First-principles data

According to transition-state theory on rev-vdW-DF2//r2SCAN+rVV10, the reaction Hf(NEtMe)4 → HfC12H32N4(H)* (in which the surface's O-H bond parts, with what it took from the surface in brackets; Hf(NEtMe)4 = tetrakis(ethylmethylamido)hafnium) at a full inhibitor layer of trimethoxy(propyl)silane (bound by Si(nPr)(OMe)3 + H* → SiC5H13O2* + CH4O; 2.5 per nm²) on amorphous HfO₂ film surface with an areal OH density of 6.7/nm² (surface cell area 1.19 nm², p = 10 Pa) (remark: not checked against measurements; an unconfirmed saddle; one patch of a glass that a learned potential made; other bonds change too; with estimated vibrations) has a log10 kr (reverse reaction, kr in s⁻¹) at 250 °C of 1.5.

According to transition-state theory on optB88-vdW//r2SCAN+rVV10, the reaction Ru(C5H5)(CO)2* + H2 → RuH(C5H5)(CO)2* + H* (with that H on an atom that held the fragment) on β-Si3N4(0001) with 6.0 OH and 6.0 NH per nm², carrying the product of O-H* + RuCpEt(CO)2 → O-Ru(C5H5)(CO)2* + C2H6 (surface cell area 1.50 nm², p = 10 Pa) (remark: not checked against measurements; a product has no bond to the surface, and might desorb; other bonds change too; the slab has a lower form) has a log10 kr (reverse reaction, kr in s⁻¹) at 250 °C of -3.4.

According to transition-state theory on rev-vdW-DF2//r2SCAN+rVV10, the reaction C3H4F3S* → C3H4F3* + S* at a full inhibitor layer of CF3C2H4SH (bound by CF3C2H4SH → C3H4SF3* + ½ H2; 5.7 per nm²) on bare Ru(0001) surface (simulation cell cross-section 1.57 nm²) (remark: r2SCAN+rVV10 missed its lab check on layers' densities and losses; the products may lie far above their lowest places; with estimated vibrations) has a log10 kr (reverse reaction, kr in s⁻¹) at 250 °C of 8.6.

According to transition-state theory on rev-vdW-DF2//r2SCAN+rVV10, the reaction GaMe3 → C3H8Ga* + H* (by C-H scission, on the surface's metal atoms; GaMe3 = trimethylgallium) at a full inhibitor layer of aniline (bound by aniline → C6H6N* + ½ H2; 4.5 per nm²) on bare TiN(100) surface (surface cell area 1.78 nm², p = 10 Pa) (remark: not checked against measurements; from a constrained structure, not a true saddle; other bonds change too; with estimated vibrations) has a log10 kr (reverse reaction, kr in s⁻¹) at 250 °C of 12.4.

At the transition-state theory on rev-vdW-DF2//r2SCAN+rVV10 level, the reaction C6H5S* + H2O → PhSH + OH* at a full inhibitor layer of benzenethiol (bound by PhSH → C6H5S* + ½ H2; 5.4 per nm²) on bare Cu(111) surface (surface cell area 1.48 nm², p = 10 Pa) (remark: r2SCAN+rVV10 missed its lab check on layers' densities and losses) shows a log10 kr (reverse reaction, kr in s⁻¹) at 250 °C of 11.5 and a base-10 logarithm of the reactive sticking coefficient, 250 °C of -9.9.

At the transition-state theory on rev-vdW-DF2//r2SCAN+rVV10 level, the reaction Ru(acac)2(CO)2 → C12H13O6Ru* + H* (by C-H scission; Ru(acac)2(CO)2 = bis(acetylacetonato)dicarbonylruthenium) on bare Mo(110) surface (surface cell area 1.54 nm², p = 10 Pa) (remark: this method missed its lab check on sticking probabilities; a lower path may exist; with estimated vibrations) shows a log10 kr (reverse reaction, kr in s⁻¹) at 250 °C of -1.9 and a base-10 logarithm of the reactive sticking coefficient, 250 °C of 0.0.

According to transition-state theory on r2SCAN+rVV10, the reaction RuO4 → RuO3* + O* on W(110) with a (2×1) overlayer of 0.5 ML O in threefold hollow sites (surface cell area 1.13 nm², p = 10 Pa) (remark: this method missed its lab check on sticking probabilities; a higher saddle may lie on the way; a lower path may exist; other bonds change too) has a log10 kr (reverse reaction, kr in s⁻¹) at 250 °C of 10.1.